Compound, Functional, Interface energy [J/m²]
Bi on a CdS (0001̄) substrate, r2SCAN meta-GGA, 0.52
V₅Si₃ on an InGaP₂ (110) substrate, r2SCAN meta-GGA, 1.29
ZrAl₃ on a 6H-SiC (0001) substrate, r2SCAN meta-GGA, 1.95
Ni₂In₃ on a 6H-SiC (0001) substrate, r2SCAN meta-GGA, 1.55
CoSi₂ on an InGaAs₂ (110) substrate, r2SCAN meta-GGA, 1.49
Sr on an AlSb (001) substrate, r2SCAN meta-GGA, -3.04
ZrMo₂ on a GaP (100) substrate, r2SCAN meta-GGA, -0.47
ZrZn on a 6H-SiC (0001̄) substrate, r2SCAN meta-GGA, 1.60
NbC on a Ge (110) substrate, r2SCAN meta-GGA, 0.96
PdSb on a GaAs (100) substrate, r2SCAN meta-GGA, 0.74
TaSn2 on 6H-SiC(000-1), r2SCAN meta-GGA, 1.50
ZrAg on an α-Ga₂O₃ (0001) substrate, r2SCAN meta-GGA, -4.21